Simulation summary

DFT-HSE06 predicts that Mo<sub>3</sub>Se<sub>5</sub>Te<sub>3</sub>V (P3m1, trigonal) (remark: doubtful: it includes the strain energy of another functional's geometry) has a formation energy of -0.40 eV/atom.
DFT-PBEsol predicts that O<sub>2</sub>SeTb<sub>2</sub> (I4/mmm, tetragonal) has a formation energy of -3.07 eV/atom.
DFT-PBEsol predicts that AgPdY<sub>2</sub> (Fm-3m, cubic) (on the lattice of Sc2PdAg) has a bulk modulus of 170 GPa.
LDA+U+SOC predicts that Ag<sub>2</sub>CrO<sub>2</sub> (P-3m1, trigonal) (spins parallel) has a magnetic moment of 0.54 μB/atom.